First-principles data

| compound | symmetry | case | method | remark | result |
|---|---|---|---|---|---|
| Rh3Pt4 | Immm | at 2 GPa | r²SCAN | - | average volume per atom 15 Å³/atom |
| Be2Si2BiAs3 | C2, #5 | - | SevenNet-l3i5 (machine-learned potential) | without LO-TO splitting | highest phonon wavenumber at q = 0 (without LO–TO splitting) 484 1/cm |